At the r²SCAN level, Er on Si's site in beta-Si3N4 [P63/m] shows a net atomic charge of Er from Bader analysis, defect charge state 0 of 2.01 e and a net atomic charge of Er from Bader analysis, defect charge state -1 of 1.95 e. At the r²SCAN+rVV10 level, the point defect Er_Sb in antimonselite (Sb2Se3) (4c site, 6-fold coordinated by selenium, average site–Se distance 2.95 Å) shows a net atomic charge of Er from Bader analysis, defect charge state +2 of 1.88 e, a net atomic charge of Er from Bader analysis, defect charge state 0 of 1.89 e and a net atomic charge of Er from Bader analysis, defect charge state -2 of 1.86 e. At the r²SCAN level, substitutional Er in diamond (carbon) shows a net atomic charge of Er from Bader analysis, defect charge state +2 of 1.58 e, a net atomic charge of Er from Bader analysis, defect charge state +1 of 1.54 e, a net atomic charge of Er from Bader analysis, defect charge state 0 of 1.51 e and a net atomic charge of Er from Bader analysis, defect charge state -1 of 1.45 e. According to r²SCAN+rVV10, Er on Sn's site in α-SnO [P4/nmm] has a net atomic charge of Er from Bader analysis, defect charge state +1 of 2.07 e. At the r²SCAN level, the point defect Er_Ga in monoclinic Ga2O3 (Wyckoff position 4i, 6-fold coordinated by O, average bond length 2.00 Å) shows a net atomic charge of Er from Bader analysis, defect charge state 0 of 2.20 e. At the r²SCAN level, the point defect Er_Zr in t-ZrO2 (remark: this charge state isn't settled) shows a net atomic charge of Er from Bader analysis, defect charge state +1 of 2.22 e. According to r²SCAN, an Er substitutional on C in 4H-silicon carbide (2a site, CN = 4 (Si), d_avg = 1.89 Å) has a net atomic charge of Er from Bader analysis, defect charge state +5 of 1.71 e, a net atomic charge of Er from Bader analysis, defect charge state +4 of 1.60 e, a net atomic charge of Er from Bader analysis, defect charge state +3 of 1.25 e, a net atomic charge of Er from Bader analysis, defect charge state +2 of 1.17 e, a net atomic charge of Er from Bader analysis, defect charge state +1 of 1.11 e and a net atomic charge of Er from Bader analysis, defect charge state -1 of 1.31 e.